Calculated properties

Calculations on a P substitutional on O (PO) in monoclinic HfO2 [P21/c, no. 14] (at the O site with 3 Hf neighbors (average distance 2.08 Å), spin moment 0 μB in the +3 charge state and 1 μB in the +2 charge state, with the +3 charge state in a metastable structure) with HSE06 (remark: it has rearranged away from the named sites; one charge is never the lowest (negative U); one vibration describes it poorly; the host also self-traps holes; such barriers missed their lab check, and real ones can be far lower) yield a height of the crossing point above the initial-state minimum in the configuration coordinate diagram, hole capture at q = +2 of 0.54 eV and a Marcus barrier for valence-band hole capture by the +2 charge state of 0.24 eV.